Formula	Symmetry	Case	Theory	Remark	Result
GeMg2O6Si	R3	-	DFT (PBEsol)	-	computed widest gap near the Fermi level 4.351 eV; computed gap between filled and empty levels 4.351 eV
β-manganese monoboride(001) surface	-	8.1 Å thick	DFT (PBEsol)	-	surface energy 3.65 J/m2
C2CoN2S2	C2/m	2D sheet, 2-layer	r2SCAN+rVV10	-	cleavage energy 0.28 J/m2
Se8SnTi3	P-3m1	-	PBE+D3(BJ)	-	density of states within about 0.4 eV of the Fermi level 0.341 states/eV per atom
Sb2Se2Te	-	neutral V_Se defect (6-fold site) in a sheet, 35-atom simulation cell, biaxially strained in-plane by -1.5%	WC	doubtful	ionization potential 4.97 eV
CdMg2O4Zn	P4mm	neutral V_Zn defect, 32-atom host supercell	DFT (PBE)	doubtful: the moment doesn't fit the electron count, so bands are partly filled on this k-mesh	computed widest gap near the Fermi level 1.282 eV; computed gap between filled and empty levels 0.000 eV
CrMn2Se3(100) surface	Immm	5.6 Å thick	PET-OMat-S (machine-learned potential)	-	surface energy 0.64 J/m2
MgZnO2	P-6m2	(11-20) surface, 5.3 Å film	DFT-LDA	-	ionization potential 4.89 eV
NbS2TaTe2	P-6m2	neutral V_Te defect, 24-atom simulation cell, with respect to the elemental phases	r2SCAN+D3(BJ)-ATM	-	formation energy 1.54 eV
NbTa(010) surface	Cmmm	7.0 Å thick	DFT (PBEsol)	-	work function 4.79 eV
CsKSe(110) surface	F-43m	11.3 Å thick	SevenNet-0 (machine-learned potential)	-	surface energy 0.14 J/m2
Ca3F8Mg	Pm-3m	-	DFT (PBE)	doubtful: the cell and its end members may not have kept one structure	energy of mixing from CaF2 and MgF2 in the Fm-3m structure 30.03 meV/atom
GaInTe2	P63mc	2D sheet, 2-layer	r2SCAN+D3(BJ)-ATM	-	cleavage energy 0.21 J/m2
Cu2GaO4Sc	P-3m1	neutral V_Ga defect, 32-atom host supercell	r2SCAN+D3(BJ)-ATM	-	net spin moment of the cell 3 μB; largest spin moment on one atom 0.234 μB
HfSi4Zr(100) surface	Pmma	3.7 Å thick	vdW-DF-C09	-	density of states within about 0.2 eV of the Fermi level 0.589 states/eV per atom
Al2InN6Y3	P31m	neutral V_Al defect, 36-atom simulation cell, with respect to the elemental phases	DFT (PBEsol)	-	formation energy 8.28 eV